| Formula | Case | Method | Remark | Cu 2p3/2 binding energy (referenced to the Fermi level, calibrated to one measured line) [eV] | ΔE_B(Cu 2p3/2) relative to the substrate line [eV] |
|---|---|---|---|---|---|
| bare Cu(100) | surface Cu atom (bonded to H and 8 Cu; level with the adsorbate-free surface's top heavy atom; one of 6 alike) beside the adsorbed product of the step H2 → H* + H* (H2 dissociates at a bond to H), coverage 0.99 per nm² | RPBE ΔSCF on r²SCAN+rVV10 geometries | the product may have lower forms | 932.60 | -0.21 |